Simulation summary

Crystal	System	Method	Remark	Quadrupole coupling C_Q of ¹⁷O [MHz]
amorphous InGaZnO4	O atom (bonded to 3 In and 1 Ga; 3.13 Å from the defect) at interstitial H (charge -1; as H on metal; nearest metals Zn at 1.7 Å, Ga at 1.7 Å, Ga at 3.1 Å, In at 3.4 Å and In at 3.4 Å)	HSE06 on r²SCAN geometries	such values missed their lab check; a learned potential made the glass; usually not the lowest form at this charge; includes a lasting rearrangement of the glass; the sign means little, as η is near 1	3.81